## Mg3IrZn8 in Cm
r2SCAN+SOC results
D(E) averaged from about 0.4 eV below to about 0.4 eV above EF: 0.213 states/eV per atom

## SrCaPt8B2 in P6/mmm, C substituting for B, 25% C
r2SCAN+SOC results
D(E) averaged from about 0.4 eV below to about 0.4 eV above EF: 0.469 states/eV per atom